compound; system; functional; remark; result
bare NiAl(110); ordered monolayer of the alcohol C12H26O (R-OH → RO* + ½ H2, R = dodecyl), 3.46 molecules per nm², 2 per cell; optB88-vdW on rev-vdW-DF2 geometries; "this kind of calculation missed its lab check; such changes were mostly too negative; noisy by about 0.05 eV"; work function shift ΔΦ on coating -1.80 eV
(10-14) facet of MnCl2; reaction Mn(NMe2)* + Cl* + HNMe2(g) → Mn(NMe2)2* + HCl(g) at a top Mn atom (originally bonded to 5 Cl), surface area of 1.58 nm² per cell; ωB97M-V//r²SCAN+rVV10; not checked against measurements; ΔE of ligand uptake 1.19 eV
crystalline silicon (Fd-3m) with 3.9×10²⁰ cm⁻³ of titanium impurities occupying 0.781% of the lattice sites; neutral dopants in a periodic supercell, undoped r2SCAN lattice parameters, without SOC; r²SCAN; not checked against measurements; "ΔE of the lowest split CBM level (doped minus undoped) -0.080 eV; unfolded spectral weight of the lowest component of the split conduction band minimum 63 %; energy of the second-lowest split conduction-band-edge level in the doped crystal relative to the undoped edge 0.142 eV; spectral weight of the first excited sublevel of the split conduction band minimum (CBM) 21 %; shift ΔE of the third-lowest CBM-derived level upon doping 0.242 eV; spectral weight of the third-lowest level into which the conduction band edge splits 10 %"
bare buckled-dimer Ge(100)-p(2×2) surface; "band of the N-C stretch of CH3 bonded to N (mixed with the rock of CH3 bonded to N; N-C stretch of CH2 bonded to C and N; the 2nd highest in wavenumber of 3 such; one mode per cell) at the reacting site after the step Hf(NEtMe)4 → Hf(NEtMe)3* + NEtMe*, in-plane cell area of 1.3 nm²"; rev-vdW-DF2; the product may have lower forms; ν̃_harm 1101 cm-1